Computed values

revPBE run on Rb4SnS4 (P-43m) finished: energy of formation = -0.92 eV/atom
r2SCAN+rVV10 run on TaSTe (No. 187) (remark: doubtful: it includes the strain energy of another functional's geometry) finished: energy of formation = -0.74 eV/atom